formula  system  theory  smallest bond length between C of the adsorbate and Rh of the surface [angstrom]  r_max(Rh–C), adsorbate-internal bonds [angstrom]  longest C-C bond length in the adsorbate [angstrom]
Rh(cod)Cp adsorbed on Rh(111)  cod: 1,5-cyclooctadiene  rev-vdW-DF2  2.16  2.43  1.54